DFT results

Compound; System; Theory; Remark; Log10 of the uptake rate on Ta(110) over that on HfO2 (150 °C); Log10 of the uptake rate on Ta(110) over that on HfO2 (250 °C); Log10 of the uptake rate on Ta(110) over that on HfO2 (350 °C)
bare Ta(110) versus amorphous HfO2 with 6.7 OH per nm²; initial uptake of tetrakis(dimethylamido)hafnium with no inhibitor, precursor at 10 Pa; transition-state theory on r2SCAN+rVV10 (no better than guessing on published processes); "this method missed its lab check on sticking probabilities; first steps on ideal surfaces, not a film's selectivity; one patch of a glass that a learned potential made; this approach missed its lab check on selectivity; uptake on Ta(110) may be too high"; 0.0; 0.0; 0.0